Calculated properties

rev-vdW-DF2 predicts that adsorbed cyclo[CH(SiI)CHCHCHCH] on TiSi2(131) in the C54 structure with Si/Ti termination (lattice axes ordered a < b < c) has a smallest bond length between I of the adsorbate and Ti of the surface of 2.83 angstrom, a minimum Si(ads)-Si(surf) bond distance of 2.42 angstrom, a smallest bond length between Si of the adsorbate and Ti of the surface of 2.50 angstrom, a smallest bond length between C of the adsorbate and Ti of the surface of 2.28 angstrom, a smallest bond length between C of the adsorbate and Si of the surface of 1.99 angstrom and an iodine–silicon bond length in the adsorbate of 2.76 angstrom.